Calculated properties

Formula; Symmetry; System; Theory; Remark; Result
VMo₃TeSSe₆; Pm; -; r2SCAN meta-GGA; -; calculated band gap 0.0 eV
Y₃CTe(110) slab; Cmcm; thickness t = 14.6 Å; HSE06 hybrid DFT; -; vacuum work function 2.9 eV
cubic Laves phase Co₂Y; Fd3̄m; Ta_Y defect, sublattice concentration 1/8; r2SCAN meta-GGA; doubtful: two programs disagree under PBEsol; total spin moment per cell 15.46 μ_B
GaTi₄C₂S; P6̄m2; -; DFT (PBEsol); -; volume per atom 13 Å³ per atom
manganese aluminum; -; (100) surface slab, thickness ≈ 8 Å, indices referred to the ordered cell; HSE06 hybrid DFT; -; magnetic moment per atom 1.7 Bohr magnetons per atom
Zn₂Ag₂La; I4/mmm; -; MACE-MPA-0 (machine-learned potential); -; incompressibility 58 GPa
SiSn; Pmm2; Oᵢ⁰ defect, supercell size: 24 atoms; HSE06 hybrid DFT; -; "calculated largest spacing between adjacent energy levels near the Fermi level 0.422 eV; calculated HOMO-LUMO energy gap ΔE_HL 0.422 eV"
RhTa; P4/nmm; Hf_Ta defect, sublattice concentration 1/16; HSE06 hybrid DFT; -; near-Fermi-level density of states (DOS, window half-width ≈ 0.4 eV) 0.652 states/eV per atom